We ran MACE-MPA-0 (machine-learned potential) on CdO<sub>6</sub>Sn<sub>2</sub>Zn [R3] (R3 order with 54% unlike pairs) and found that its modulus of rigidity (Hill average) is 49.14 GPa, its isotropic Young's modulus in the Voigt–Reuss–Hill (VRH) scheme is 129.6 GPa, its elastic modulus C<sub>11</sub> is 239.4 GPa, its elastic modulus C<sub>12</sub> is 121.7 GPa, its elastic modulus C<sub>13</sub> is 70.63 GPa and its elastic modulus C<sub>33</sub> is 136.1 GPa.
We ran PBEsol on ordered Si<sub>0.5</sub>Ge<sub>0.2</sub>Sn<sub>0.3</sub> [Cm] (+3% biaxial strain in the (001) plane, other dimensions held) and found that its strain energy per atom is 19.51 meV/atom and its average in-plane normal stress (+ tensile, − compressive) is 4.102 GPa.
When Ag<sub>2</sub>SnTe<sub>4</sub>Zn [I-4] is calculated with SevenNet-0 (machine-learned potential), the atomic volume is 33 Å3/atom.
We ran PBE on WMo [Cmmm] (+1.5% biaxial strain in the (010) plane) and found that its average DOS within approximately ±0.2 eV of the Fermi level is 0.542 states/eV per atom, its average electron speed at the Fermi level is 7.708 10⁵ m/s and its average in-plane normal stress (+ tensile, − compressive) is 6.783 GPa.
When Au5Sn [R32] (-0.75% biaxial strain in the (0001) plane) is calculated with PBE, the out-of-plane strain normal to (0001) is 0.888 %.
We ran PBE on In3GaN4 [Pm-3m] and found that its mass density is 7.885 g/cm^3, its average nearest-neighbor distance ⟨d<sub>NN</sub>⟩ is 2.313 Å, its a-axis lattice constant is 4.626 Å and its average of the 6 shortest interatomic distances from the Ga site is 2.313 Å.
When In4P3As [Cm] is calculated with PBEsol (remark: without LO-TO splitting), the highest-frequency Γ mode without LO–TO splitting is 325 cm-1.
We ran SCAN on MgSn3O4 [P4mm] (at 1 GPa) and found that its m<sub>h</sub>* (harmonic average over directions) is 0.985 m_e.
We ran PBEsol on L10 CoNi and found that its average DOS within approximately ±0.2 eV of the Fermi level is 1.118 states/eV per atom, its average electron speed at the Fermi level is 3.314 10⁵ m/s, its spin polarization around the Fermi energy is -73.02 %, its highest spin moment of any atom is 1.671 μ_B and its ΔE (vs. P2/m phase) is 2.64 meV/atom. When CoNi (Fm-3m) is measured, the ordered moment is 1.8 μB (for Co, neutron diffraction).
We ran rev-vdW-DF2 on S<sub>4</sub>SnW [P2/m] and found that its shortest bond length from S to its first coordination sphere is 2.377 Å and its first-shell S bond distance (max.) is 2.660 Å.
We ran PBEsol on FeMnNi [Fmm2] and found that its magnetization M is 0.0 μB per atom.
We ran MACE-MPA-0 (machine-learned potential) on AlCNb<sub>2</sub> MAX phase [P6<sub>3</sub>/mmc] (-1% biaxial strain in the (11-20) plane) and found that its atomic volume is 15 Å3/atom.